Crystal  Symmetry  System  Functional  Remark  E_f [eV per atom]
GaS  -  2D form  vdW-DF-cx  doubtful: it includes the strain energy of another functional's geometry  -0.69
Sn2Cu2AuAg  P4/mmm  superlattice, 2/2 stacking  DFT (PBEsol)  -  -0.06
TiS2  -  sheet  PBE+D3(BJ)  -  -1.32
BN  -  2D form  PET-OMat-S (machine-learned potential)  doubtful: it includes the strain energy of another functional's geometry  -1.33
Nb2TaC3  Cm  -  DFT (PBE)  -  -0.21
CdHgZn2S2Se2  P3m1  3 + 3 superlattice  PET-OMAD-S (machine-learned potential)  -  -0.55
AlMgIr2Y2  Pmma  superlattice, 2/2 stacking  rev-vdW-DF2  doubtful: it includes the strain energy of another functional's geometry  -0.68
TiSe2  -  sheet  rev-vdW-DF2  -  -1.07